First-principles data

HISS gives Fe3 Pt1(100) surface (space group I4/mmm) (3.7 Å thick layer) (remark: doubtful: it includes the strain energy of another functional's geometry) a surface energy of 1.73 J/m².

SG4 gives Rh8 Sb2 Zr1(001) surface (space group Immm) (18.2 Å thick layer) (remark: doubtful: it includes the strain energy of another functional's geometry) a surface energy of 2.05 J/m².

PET-OMat-S (machine-learned potential) predicts that Ca1 Mg1 S2(001) surface (space group Cmcm) (8.2 Å thick layer) has a surface energy of 0.30 J/m².

SevenNet-l3i5 (machine-learned potential) predicts that Co2 Ir2 Ru1(10$\bar{1}$0) surface (space group P$\bar{3}$m1) (4.6 Å thick layer) has a surface energy of 2.46 J/m².

r2SCAN+rVV10 predicts that C1 Ca1 N1 Ni1(100) surface (space group P4/nmm) (5.1 Å thick layer) has a surface energy of 1.77 J/m².

BEEF-vdW predicts that C1 Sb2 Ti6(101) surface (space group Fm$\bar{3}$m) (9.6 Å thick layer) (remark: doubtful: it includes the strain energy of another functional's geometry) has a surface energy of 1.42 J/m².

N12 predicts that the (10-10) surface of LiRhSe2 (space group P-3m1) (16.3 Å film) has a surface energy of 0.68 J/m².

AM05 gives Cu6 La2 Sr1(10$\bar{1}$0) surface (space group P6/mmm) (19.1 Å thick layer) (remark: doubtful: it includes the strain energy of another functional's geometry) a surface energy of 1.39 J/m².

optB86b-vdW gives Ge2 Hf3 Si1 Ti3(10$\bar{1}$0) surface (space group P$\bar{6}$2m) (18.1 Å thick layer) (remark: doubtful: it includes the strain energy of another functional's geometry) a surface energy of 2.45 J/m².

HSE12s gives Ni3 Pt1 Sc4(11$\bar{2}$0) surface (space group R$\bar{3}$m) (4.5 Å thick layer) (remark: doubtful: it includes the strain energy of another functional's geometry) a surface energy of 1.30 J/m².

r2SCAN predicts that the (110) surface of Tl2GeF6 (space group Fm-3m) (9.0 Å film) has a surface energy of 0.15 J/m².

EAM (force field) gives Cu1 Pd3 Pt2(110) surface (space group P4/mmm) (5.8 Å thick layer) a surface energy of 1.89 J/m².

PBEsol predicts that Cl1 H2 Nd1 O2(010) surface (space group P2$_{1}$/m) (5.7 Å thick layer) has a surface energy of 0.68 J/m².

HSE06 predicts that Mo1 N4 Nb2 Zr1(11$\bar{2}$0) surface (space group P3m1) (6.0 Å thick layer) (remark: doubtful: it includes the strain energy of another functional's geometry) has a surface energy of 2.22 J/m².

PBEsol gives the (100) surface of In4AlP2Sb3 (space group C2) (4.9 Å film) a surface energy of 0.70 J/m².

r2SCAN predicts that S5 Sc6 Si1(010) surface (space group C2/m) (5.5 Å thick layer) has a surface energy of 1.12 J/m².

rMS-RPBEl gives Al1 Si1 Y1(10$\bar{1}$0) surface (space group P$\bar{6}$2m) (18.1 Å thick layer) (remark: doubtful: it includes the strain energy of another functional's geometry) a surface energy of 1.15 J/m².

HSE06 predicts that Al2 Ni1(100) surface (space group Immm) (4.7 Å thick layer) (remark: doubtful: it includes the strain energy of another functional's geometry) has a surface energy of 1.64 J/m².

PET-OMat-S (machine-learned potential) predicts that Ag1 Au3 Cu2(110) surface (space group P4/mmm) (8.0 Å thick layer) has a surface energy of 1.01 J/m².

r2SCAN gives the (110) surface of MgSc2In (space group Pmmm) (10.3 Å film) a surface energy of 1.16 J/m².

r2SCAN+D3(BJ) predicts that Pt3 Sb2(010) surface (space group Ibam) (11.0 Å thick layer) has a surface energy of 1.07 J/m².

r2SCAN predicts that Al2 As1 P1(11$\bar{2}$0) surface (space group R$\bar{3}$m) (5.4 Å thick layer) has a surface energy of 0.93 J/m².

PBEsol gives rock salt cerium antimonide(001) surface (6.3 Å thick layer) a surface energy of 0.68 J/m².

LDA predicts that Ga3 N1 P1 Sb1(100) surface (space group Imm2) (3.7 Å thick layer) has a surface energy of 0.55 J/m².

PBEsol gives Co1 Ga1 Mn1 Nb1(110) surface (space group F$\bar{4}$3m) (4.2 Å thick layer) a surface energy of 2.25 J/m².

HSE06 gives Br4 Ca1 Rb2(110) surface (space group C2/m) (8.2 Å thick layer) a surface energy of 0.15 J/m².

r2SCAN+D3(BJ) gives the (001) surface of LiAlSi2O6 (space group C2/c) (7.4 Å film) a surface energy of 1.84 J/m².

r2SCAN+SOC predicts that Mo4 Nb1 W1(100) surface (space group Cmm2) (6.3 Å thick layer) (remark: doubtful: it includes the strain energy of another functional's geometry) has a surface energy of 3.51 J/m².

LDA gives As1 Be1 H1 Sr1(11$\bar{2}$0) surface (space group P3m1) (7.9 Å thick layer) (remark: doubtful: it includes the strain energy of another functional's geometry) a surface energy of 1.02 J/m².

HSE06 gives Fe1 Ni6 Pd2(010) surface (space group C2/m) (3.6 Å thick layer) (remark: doubtful: it includes the strain energy of another functional's geometry) a surface energy of 1.57 J/m².

r2SCAN+D3(BJ)-ATM+SOC gives Al2 Ga1 Hf3 Pd1 Rh2(010) surface (space group Amm2) (12.4 Å thick layer) (remark: doubtful: it includes the strain energy of another functional's geometry) a surface energy of 2.58 J/m².

HSE12s+SOC gives Ca2 La1 Y1(110) surface (space group P4mm) (5.3 Å thick layer) (remark: doubtful: it includes the strain energy of another functional's geometry) a surface energy of 0.63 J/m².